| Crystal | Space group | Method | Shear modulus of elasticity [GPa] | Young's modulus (Y) [GPa] |
|---|---|---|---|---|
| α′-gallium(III) sulfide | Cc, #9 | r2SCAN meta-GGA | 27 | 65 |
| Al₅Ni₂Nd₃ | Immm, #71 | r2SCAN meta-GGA | 42 | 105 |
| Ag₃AsO₄ (silver arsenate) | P3̄m1, #164 | r2SCAN meta-GGA | 17 | 48 |
| GaMg₃N | Pm3̄m, #221 | r2SCAN meta-GGA | 59 | 143 |